First-principles data

## HZO [Pc, #7], substitutional silicon impurity at the hafnium site adjacent to an oxygen interstitial, polar orthorhombic phase, Hf and Zr in alternate (001) planes, charge -1, spin 1/2, about C1 symmetry, nucleus: O with 1 Si at 1.76 Å, 1 Hf at 2.18 Å and 1 Zr at 2.37 Å, 2.49 Å from the atom with the most spin
DD-PBE0 on HSE06 geometries results
remark: this charge is never the stable one
isotropic ¹⁷O hyperfine coupling a: -10.9 MHz
axial ¹⁷O hyperfine coupling b (A∥ = a + 2b): -6.49 MHz
quadrupole coupling eQVzz/h of ¹⁷O: -4.14 MHz
net spin on the atom (in its Voronoi cell): 0.037 electrons

## rutile GeO2 [P42/mnm], Cr on Ge's site, charge +1, spin 1/2, about D2h symmetry, nucleus: O with 3 Ge at 1.88 to 1.90 Å, 3.44 Å from the atom with the most spin, mean of 4 alike
r²SCAN on HSE06 geometries results
remark: in a test radical the isotropic part was over 25% off the all-electron value
isotropic ¹⁷O hyperfine coupling a: -3.14 MHz
axial ¹⁷O hyperfine coupling b (A∥ = a + 2b): -0.86 MHz

## m-hafnia, substitutional titanium impurity at the hafnium site adjacent to lithium in an interstitial position, charge -1, spin 1, about C1 symmetry, nucleus: O with 3 Hf at 2.09 to 2.18 Å and 1 Ti at 2.19 Å, 2.19 Å from the atom with the most spin
PBEsol on HSE06 geometries results
isotropic ¹⁷O hyperfine coupling a: 2.63 MHz
axial ¹⁷O hyperfine coupling b (A∥ = a + 2b): 0.87 MHz
net spin on the atom (in its Voronoi cell): 0.039 electrons

## rutile stannic oxide, substitutional rhodium impurity at the tin site, charge 0, spin 1/2, about D2h symmetry, nucleus: O with 1 Rh at 2.01 Å and 2 Sn at 2.06 to 2.07 Å, 2.01 Å from the atom with the most spin, mean of 4 alike
DD-PBE0 on HSE06 geometries results
isotropic ¹⁷O hyperfine coupling a: -2.01 MHz
axial ¹⁷O hyperfine coupling b (A∥ = a + 2b): -5.27 MHz
quadrupole coupling eQVzz/h of ¹⁷O: 7.52 MHz
net spin on the atom (in its Voronoi cell): 0.021 electrons